Calculated properties

Task: estimate the MS-B86bl result for RbNaLiAsCl6 (space group R3, no. 146) (remark: doubtful: it includes the strain energy of another functional's geometry).
Answer: energy of mixing from RbLi2AsCl6 and RbNa2AsCl6 in the R-3 structure 4.436 meV/atom